Computed values

r²SCAN+rVV10 predicts that dicobalt hexacarbonyl tert-butylacetylene adsorbed on Si(100)-(2×1), with one Cl on each dimer atom (adsorbed without dissociation, 0.42/nm²) has a minimum non-bonding separation of adsorbate H from surface Cl of 2.81 Å.